Simulation summary

Q: What does optB86b-vdW on r2SCAN geometries give for Mn replacing Ta (Mn_Ta) in tantalum disilicide (#180) (remark: not checked against measurements)?
A: The Mn impurity formation energy, referenced to bulk Mn and bulk Ta is 1.29 eV.

Task: estimate the r2SCAN on r2SCAN+rVV10 geometries result for one CO molecule in a-C:H network whose H atomic fraction is 36% (represented by C96H54) (at one cell's lowest site, centred 2.67 Å from the nearest atom of the undisturbed glass, closest contact O to H 2.52 Å) (remark: not checked against measurements; the glass is a bond-switching model; for the intact gas, which may also react with the glass).
Answer: ΔE_sol (free gas → dissolved state, negative if exothermic) -0.10 eV

Q: What does PBEsol on r2SCAN geometries give for an extra zinc atom in CH2-bridged organosilicate glass (SiCOH) with a CH2 bridge fraction of 0.25 (charge +1, Fermi level at mid-gap, mean over cells' lowest sites) (remark: not checked against measurements; the glass is a bond-switching model)?
A: The solution energy with respect to elemental bulk Zn is 2.89 eV and the solution energy relative to a free Zn atom is 1.31 eV.

Q: What does PBEsol on r2SCAN geometries give for Ge replacing Ti (Ge_Ti) in titanium disilicide (#70) (remark: not checked against measurements)?
A: The Ge impurity formation energy, referenced to bulk Ge and bulk Ti is 4.55 eV.